Calculated properties

a-InGaZnO (In:Ga:Zn = 4:2:3), O atom (bonded to 1 In, 2 Ga and 1 Zn; to 1 In, 1 Ga and 1 Zn without the defect; 2.51 Å from the defect) at interstitial H (charge -1; as a hydroxyl; nearest metals Zn at 2.5 Å, In at 2.7 Å, In at 2.7 Å, In at 2.9 Å and Ga at 3.1 Å) | r²SCAN (remark: such values missed their lab check; a learned potential made the glass; it may ionize in a larger cell; metals trap two of the electrons, and in HSE06 such forms are almost never as stable as charge +1) | ¹⁷O quadrupole coupling constant (C_Q) 2.10 MHz | η_Q 0.69
low-density a-InGaZnO₄ (ρ = 5.24 g/cm³), O atom (bonded to 1 Ga and 2 Zn at 1.80 to 1.92 Å), defect-free, melt-quenched sample 8 | HSE06 on r²SCAN geometries (remark: such values missed their lab check; a learned potential made the glass) | ¹⁷O quadrupole coupling constant (C_Q) -4.47 MHz
a-InGaZnO (In:Ga:Zn = 1:1:2), O atom (bonded to 3 In and 1 Zn; 2.57 Å from the defect) at interstitial H (charge -1; as H on metal; nearest metals In at 1.8 Å, In at 1.9 Å, Zn at 2.2 Å, Zn at 2.9 Å and Zn at 3.2 Å) | HSE06 on r²SCAN geometries (remark: such values missed their lab check; a learned potential made the glass; usually not the lowest form at this charge; includes a lasting rearrangement of the glass) | ¹⁷O quadrupole coupling constant (C_Q) -2.10 MHz
a-InGaZnO (In:Ga:Zn = 2:3:1), O atom (bonded to 1 Ga and 2 Zn at 1.84 to 1.97 Å), defect-free, melt-quenched sample 1 | HSE06 on r²SCAN geometries (remark: such values missed their lab check; a learned potential made the glass) | ¹⁷O quadrupole coupling constant (C_Q) 4.87 MHz
a-InGaZnO (In:Ga:Zn = 1:3:2), O atom (bonded to 2 Ga and 1 Zn at 1.88 to 1.93 Å), defect-free, melt-quenched sample 1 | r²SCAN (remark: such values missed their lab check; a learned potential made the glass) | ¹⁷O quadrupole coupling constant (C_Q) 6.00 MHz | η_Q 0.35
a-InGaZnO (In:Ga:Zn = 2:1:2), O atom (bonded to 1 In, 1 Ga and 1 Zn; 3.71 Å from the defect) at an O vacancy (charge 0; the missing O was bonded to 3 In; nearest metals In at 1.8 Å, In at 1.9 Å, In at 2.5 Å, In at 3.2 Å and Zn at 3.5 Å) | HSE06 on r²SCAN geometries (remark: such values missed their lab check; a learned potential made the glass) | ¹⁷O quadrupole coupling constant (C_Q) 4.04 MHz
a-InGaZnO (In:Ga:Zn = 1:2:1), O atom (bonded to 1 Ga and 3 Zn; 3.64 Å from the defect) at an O vacancy holding two H (charge +2; as one H on metal and a hydroxyl; the missing O was bonded to 1 In, 2 Ga and 1 Zn; nearest metals Zn at 1.8 Å, In at 2.0 Å, Ga at 2.4 Å, Ga at 2.8 Å and Ga at 3.2 Å) | r²SCAN (remark: such values missed their lab check; a learned potential made the glass; includes a lasting rearrangement of the glass; the sign means little, as η is near 1) | ¹⁷O quadrupole coupling constant (C_Q) -1.76 MHz | η_Q 0.90
a-InGaZnO (In:Ga:Zn = 1:1:4), O atom (bonded to 1 In, 1 Ga and 1 Zn; to 1 In, 1 Ga and 2 Zn without the defect; 1.74 Å from the defect) at an O vacancy (charge +2; the missing O was bonded to 1 In, 1 Ga and 1 Zn; nearest metals Ga at 1.9 Å, In at 2.1 Å, Zn at 2.3 Å, Zn at 3.2 Å and Zn at 3.3 Å) | r²SCAN (remark: such values missed their lab check; a learned potential made the glass; includes a lasting rearrangement of the glass) | ¹⁷O quadrupole coupling constant (C_Q) 4.81 MHz | η_Q 0.66
a-InGaZnO (In:Ga:Zn = 4:1:1), O atom (neighbours Ga at 1.86 Å (which has 4 O), Zn at 2.03 Å (4 O), Zn at 2.07 Å (4 O), In at 2.30 Å (4 O); 2.62 Å from the defect) at an O vacancy (charge 0; the missing O was bonded to 1 In, 1 Ga and 2 Zn; nearest metals Ga at 1.6 Å, In at 1.7 Å, Zn at 2.4 Å, Zn at 2.5 Å and Zn at 3.5 Å) | LAK on r²SCAN geometries (remark: such values missed their lab check; a learned potential made the glass) | ¹⁷O quadrupole coupling constant (C_Q) -3.08 MHz | η_Q 0.57
amorphous ternary oxide containing indium and zinc in a mole ratio of 5 to 1, O atom (bonded to 3 In and 1 Zn; 2.63 Å from the defect) at an O vacancy holding two H (charge 0; as two H on metals; the missing O was bonded to 3 In; nearest metals In at 2.0 Å, In at 2.1 Å, In at 2.3 Å, In at 2.8 Å and In at 3.3 Å) | r²SCAN (remark: such values missed their lab check; a learned potential made the glass) | ¹⁷O quadrupole coupling constant (C_Q) 4.80 MHz | η_Q 0.06
amorphous In-Zn oxide (In:Zn = 1:3), O atom (bonded to 4 Zn; 3.13 Å from the defect) at an O vacancy holding one H (charge -1; as H on metal; the missing O was bonded to 1 In and 3 Zn; nearest metals In at 1.4 Å, Zn at 1.8 Å, Zn at 2.1 Å, Zn at 2.7 Å and Zn at 3.3 Å) | HSE06 on r²SCAN geometries (remark: such values missed their lab check; a learned potential made the glass; it may ionize in a larger cell; metals trap two of the electrons, and in HSE06 such forms are almost never as stable as charge +1) | ¹⁷O quadrupole coupling constant (C_Q) -2.25 MHz
amorphous In-Ga-Zn oxide (In:Ga:Zn = 2:1:3), O atom (bonded to 1 In, 2 Ga and 1 Zn; 2.90 Å from the defect) at an O vacancy (charge 0; the missing O was bonded to 2 In and 1 Zn; nearest metals Zn at 1.7 Å, In at 1.9 Å, In at 2.1 Å, In at 3.3 Å and Zn at 3.5 Å) | r²SCAN (remark: such values missed their lab check; a learned potential made the glass; it may ionize in a larger cell) | ¹⁷O quadrupole coupling constant (C_Q) 3.85 MHz | η_Q 0.49
amorphous ternary oxide containing indium and gallium in a mole ratio of 3 to 1, O atom (bonded to 2 In and 1 Ga; 3.45 Å from the defect) at interstitial H (charge +1; as a hydroxyl; nearest metals Ga at 2.5 Å, In at 2.7 Å, Ga at 2.9 Å, Ga at 3.2 Å and In at 3.2 Å) | HSE06 on r²SCAN geometries (remark: such values missed their lab check; a learned potential made the glass) | ¹⁷O quadrupole coupling constant (C_Q) 6.08 MHz
amorphous ternary oxide containing indium and zinc in a mole ratio of 2 to 1, O atom (bonded to 1 In and 3 Zn at 1.93 to 2.22 Å), defect-free, melt-quenched sample 1 | r²SCAN with semicore states (remark: such values missed their lab check; a learned potential made the glass) | ¹⁷O quadrupole coupling constant (C_Q) -2.46 MHz
amorphous ternary oxide containing gallium and zinc in a mole ratio of 1 to 5, O atom (bonded to 1 Ga and 2 Zn; 3.56 Å from the defect) at interstitial H (charge +1; as a hydroxyl; nearest metals Zn at 2.4 Å, Zn at 2.6 Å, Zn at 2.6 Å, Zn at 3.0 Å and Ga at 3.0 Å) | LAK on r²SCAN geometries (remark: such values missed their lab check; a learned potential made the glass) | ¹⁷O quadrupole coupling constant (C_Q) 4.76 MHz
a-InGaZnO (In:Ga:Zn = 10:1:1), O atom (bonded to 4 In; 2.91 Å from the defect) at interstitial H (charge +1; as a hydroxyl; nearest metals In at 2.5 Å, In at 2.7 Å, Ga at 2.7 Å, In at 2.8 Å and In at 2.9 Å) | r²SCAN (remark: such values missed their lab check; a learned potential made the glass; includes a lasting rearrangement of the glass) | ¹⁷O quadrupole coupling constant (C_Q) 1.62 MHz | η_Q 0.77